formula & symmetry & case & theory & remark & highest zone-center phonon [cm-1] \\
\hline
LiCdO2 & No. 166 & - & SevenNet-l3i5 (machine-learned potential) & without LO-TO splitting & 378 \\
L10 FeNi & - & - & DFT-PBE & without LO-TO splitting & 295 \\
RuAl2 & No. 164 & in the CoAl2 lattice & DFT-PBEsol & doubtful: differences from other cells or methods may come from unequal k-meshes, smearings or other settings; without LO-TO splitting & 423 \\
NbMo & Pm-3m & - & DFT-PBE & without LO-TO splitting & 249 \\
Ta3SiGe4 & No. 215 & - & DFT-PBE & without LO-TO splitting & 289 \\
CaGeCO & P3m1 & - & DFT-PBEsol & without LO-TO splitting & 771 \\
B2 AuZn & No. 221 & +2% (001) biaxial strain & DFT (r2SCAN) & without LO-TO splitting & 139 \\
Lu2C2O7 & No. 12 & - & SevenNet-l3i5 (machine-learned potential) & without LO-TO splitting & 1111 \\